monoclinic scandium sesquitelluride (Sc2Te3) (P2_1/m, #11), (0 1 0)-oriented surface, 6.1 Å thick film | PBEsol | electron affinity (EA): 4.44 eV
Ta2Si (Pnma), (100) surface, 13.4 Å film | HSE06 (remark: doubtful: it includes the strain energy of another functional's geometry) | γ_surf: 3.54 J m⁻²
rhombohedral cesium hexafluoroaurate(V) (CsAuF6) (R-3, #148), (11-20)-oriented surface, 8.0 Å thick film | optB88-vdW | ionisation energy: 8.92 eV
CaCrNiP2 (F222) | MACE-MPA-0 (machine-learned potential) | volume per atom: 15.6 A^3/atom
monoclinic HgCuO2(0 1 0) (C2/m, #12), 6.0 Å thick film | PBEsol | average distance from each atom to its closest neighbor: 1.934 angstrom | vertical distance between the film's topmost and bottommost nuclei: 4.130 angstrom | shortest interatomic contact: 1.794 angstrom
Pd2PtCo3, (100)-oriented film, around 11 Å in thickness, indices relative to the ordered structure's axes, outermost Pd exchanged for Ir | PBEsol | average distance from each atom to its closest neighbor: 2.480 angstrom | thickness between the outermost atoms: 9.102 angstrom | distance from a substituted site to the nearest host atom in the film: 2.417 angstrom
tetragonal Ti3CN2 (P4/nmm, #129) | PBEsol (remark: without LO-TO splitting) | highest Γ-point phonon frequency: 633 cm^-1
tetragonal Ni5SbGe2S8 (P-42m, #111), mid pair | r2SCAN+SOC (remark: doubtful: it includes the strain energy of another functional's geometry) | pair binding energy (negative = bound): -0.125 eV
trigonal InMgCa (P31m, #157), Ca_Mg^0, 27-site supercell, all Δμ = 0 relative to the elemental phases | PET-OMat-S (machine-learned potential) | energy of formation: 0.15 eV
Mo5Pt4 (I4/mmm), (110) surface, 5.9 Å film | PBEsol | electron work function: 4.55 eV
tetragonal Sn3Pd12W (P4/mmm, #123), V_Pd^0 (site 3 of 5), 32-site supercell, all Δμ = 0 relative to the elemental phases | r2SCAN+D3(BJ)-ATM | energy of formation: 1.40 eV
rhombohedral PtIrBa6(11-20) (R-3, #148), 11.4 Å thick film | r²SCAN | γ_surf: 0.47 J m⁻²